{"formula": "Mn7Y8LuO24", "sg": "P-1", "xc": "r2SCAN+U", "G [GPa]": 72, "Young's modulus [GPa]": 189}